Computed values

DFT (PBE) gives the (001) surface of WMo2 (Fmmm) (6.7 Å film) a work function of 4.65 eV. DFT-LDA gives the (001) surface of intermetallic AlCu (C2/m, no. 12) (slab thickness = 21.6 Å) a work function of 4.71 eV.